formula & case & theory & ionization potential [eV] & experimental value \\
\hline
aluminum nitride(10-10) slab & film 5.4 angstroms in thickness & PBE0@PBE & 7.00 & AlN (P63mc): ionisation energy = 9.5 eV (air-exposed epitaxial film, unchanged after sputter and anneal, synchrotron ARUPS) \\